Simulation summary

homogeneous gas reaction in which InCl<sub>3</sub> and In(CH<sub>3</sub>)<sub>3</sub> swap ligands to yield In(CH<sub>3</sub>)Cl<sub>2</sub> and In(CH<sub>3</sub>)<sub>2</sub>Cl
functional: PBE0-D3(BJ)//ωB97X-D3(BJ)
remark: not checked against measurements
reaction enthalpy ΔH<sub>r</sub> (298 K): -64.0 kJ mol⁻¹